First-principles data

## Sb4STe5 (Cm), 2D sheet, layer number N = 1
HSEsol results
calculated band gap: 1.0 eV

## SnHgLi2S3Te (Cm)
SG4 results
hole mass (harmonic mean over directions): 0.755 m_e

## BaSbO2Cl (Cmcm)
EV93 results
calculated band gap: 3.3 eV

## scheelite-type WBaO4
PBEsol results
lattice constant a: 5.613 Å
lattice constant c: 12.53 Å
experiment: a = 5.64, c = 12.7 Å (tetragonal)

## PdMn6Fe (Pmm2)
PBEsol results
density of states within about 0.4 eV of the Fermi level: 1.337 states/eV per atom
spin polarisation near the Fermi level: 0.71 %
largest spin moment on one atom: 1.043 μB

## Ag2Cu2Al (P3m1), Au substituting for Cu (site 4 of 4), 6.25% Au
HSE06 results
density of states within about 0.4 eV of the Fermi level: 0.225 states/eV per atom

## CuCo6Ti5 (C2/m), neutral vacancy on the Ti sublattice (site 1 of 3), 24-atom cell, chemical potentials of the pure elements
r2SCAN results
formation energy: 2.6 eV

## LuLiS2 (I41/amd)
PBEsol results
hole mass (harmonic mean over directions): 0.506 m_e
shear modulus (Hill average): 43.97 GPa
Young's modulus (Hill average): 107.0 GPa
elastic constant C11: 177.4 GPa
elastic constant C12: 30.47 GPa
elastic constant C13: 24.82 GPa

## monoclinic Ga2S3 (Cc), substitutional Sb on the S site (site 1 of 3), site fraction 1/24
optB88-vdW results
calculated widest gap near the Fermi level: 1.131 eV
calculated gap between filled and empty levels: 0.117 eV
experiment: undoped Ga2S3 (Cc): band gap 3.2 eV

## Mo2Ta2CN3 (P3m1)
PBEsol results
formation energy: -0.7 eV per atom

## Ti4Sr4O11 (Pmm2), neutral vacancy on the Sr sublattice (site 1 of 4), 38-atom cell, chemical potentials of the pure elements
MS1 results
remark: doubtful: it includes the strain energy of another functional's geometry
formation energy: 2.8 eV

## (11-20) TlAcSe2 surface (R-3m), 11.3-Å-thick slab
r2SCAN results
surface energy: 0.6 J/m²

## FePt3 (P4/mmm), V substituting for Fe, 1 in 8
PBEsol results
substitution energy: -1.3 eV

## RbKCl2 (Fm-3m), (110) surface, 5.4 Å film
OFR2 results
remark: doubtful: it includes the strain energy of another functional's geometry
surface energy: 0.2 J/m²

## NaMg2AlSe4 (I-42m)
PBEsol results
mean electron effective mass: 0.20 electron masses

## (110) B2NP surface (Pmc21), 5.0-Å-thick slab
HSE12 results
electron affinity: 2.6 eV